{"formula": "ordered ZnSe0.8S0.2", "sg": "I-4", "xc": "derived from G0W0@HSE06", "Eg(G0W0) − Eg(HSE06) [eV]": 0.57}
{"formula": "CrTiO4", "sg": "P21/c", "xc": "HSE", "calculated band gap [eV]": 1.09}
{"formula": "K2CeTe3O12", "sg": "R-3m", "xc": "HSE", "calculated direct gap Eg^dir [eV]": 3.48}
{"formula": "dizirconium silicide (Zr2Si)", "sg": "I4/mcm", "case": "(101)-oriented surface", "xc": "r²SCAN", "surface energy per unit area [J/m^2]": 2.10}